Calculated properties

A Cd vacancy (V$_{\mathrm{Cd}}$) in Na$_6$CdCl$_8$ [Fm$\bar{3}$m] was studied in r2SCAN with HSE06 band edges, where its transition level above valence band (-1/-2) equals 2.85 eV and its transition level below conduction band (-1/-2) equals 2.74 eV.